Computed values

Crystal, System, Method, Remark, "Unsigned ¹⁷O QCC (C_Q), avg. of 22 sites [MHz]", Minimum magnitude of the ¹⁷O quadrupolar coupling constant C_Q over 22 sites [MHz], Largest absolute ¹⁷O NQCC (C_Q) of 22 oxygen sites [MHz], 1σ spread in the magnitude of C_Q(¹⁷O) across 22 sites [MHz], Average magnitude of C_Q = e²qQ/h for ¹⁷O over the 3 sites with a bonding environment of 1 In and 2 Ga [MHz], "Size of the quadrupole coupling C_Q of ¹⁷O (mean over the 3 sites where it's bonded to 1 In, 1 Ga and 1 Zn) [MHz]"
a-InGaZnO4 (cooling rate 270 K/ps), O atom (of those within 4 Å) whose 1s level changes most at an O vacancy holding one H (charge -1; with two electrons trapped on metals), LAK on r2SCAN geometries, such values missed their lab check; a learned potential made the glass; most sites may ionize in a larger cell; some sites aren't minima in HSE06; most sites include a lasting rearrangement of the glass; most sites are probably less stable than at charge +1, 3.79, 2.09, 5.64, 1.05, 3.98, 4.03